DFT results

Crystal	Space group	System	Functional	Remark	Voronoi atomic spin population ρ [electrons]
diamond cubic Si	Fd-3m	interstitial Cd, charge +1, spin 1/2, about Td symmetry, nucleus: Si with 4 Si at 2.35 to 2.36 Å, 4.55 Å from the atom with the most spin, mean of 12 alike	DD-PBE0 on HSE06 geometries	this charge is never the stable one; probably depends on the cell's size	0.010